DFT results

crystal  system  functional  remark  IR intensity per cell from the dynamic dipole normal to the surface [km/mol]
low-cristobalite SiO2(101) (single-silanol coverage: 4.9 nm⁻²)  band of the Si-O stretch of OH bonded to Hf and Si (one mode per cell) at the reacting site after the step O-HfI3* + H → O-HfI2* + HI (earlier: HfI4 binds at O-H and loses I as HI), in-plane cell area of 1.6 nm²  rev-vdW-DF2  not checked against measurements; the product may have lower forms; less sure, as it couples to atoms that were held  41